Calculated properties

- Ba2PdAmO6 [Fm-3m]: r2SCAN Pd magnetic moment 0.17 Bohr magnetons, Am magnetic moment 4.43 Bohr magnetons, O magnetic moment -0.04 Bohr magnetons
- Na2Eu2Ti3O10 [I4/mmm]: r2SCAN Eu magnetic moment 6.16 Bohr magnetons